Simulation summary

Calculations on thermal ALD of Ni2Al3 on Al-terminated Ni2Al3(10-11) from NiCp2, then Al(CH3)3, then H2 (doses: 10 Pa for 2 s then 100 Pa for 10 s then 100 Pa for 10 s, with 5 s purges) with a mean-field microkinetic model on optB88-vdW//rev-vdW-DF2 (worse than guessing on published processes) (remark: this model missed its lab check; the model has no sink for the precursor's carbon, so any that stays limits growth; no growth of Ni2Al3, with solid C favoured; that may be false, as this functional puts deposition too far uphill; the co-reactant alone keeps depositing its own metal; not yet steady) yield a net Al deposition per ALD cycle at 400 °C of 0.65 atoms/nm² and a net Ni deposition per ALD cycle at 400 °C of 0.00 atoms/nm².
With a mean-field microkinetic model on rev-vdW-DF2 (worse than guessing on published processes), we obtain for thermal ALD of RuAl on Al/Ru-terminated RuAl(110) using RuO4 and then Al(CH3)3 (doses: 10 Pa for 2 s then 100 Pa for 10 s, with 5 s purges) (remark: this model missed its lab check; saturation is unsure, as dense layers rebuild the surface; no growth of RuAl, with solid Al2O3 favoured; that may be false, as this functional puts deposition too far uphill) a net Al deposition per ALD cycle at 400 °C of 0.00 atoms/nm² and a net Ru deposition per ALD cycle at 400 °C of 0.00 atoms/nm².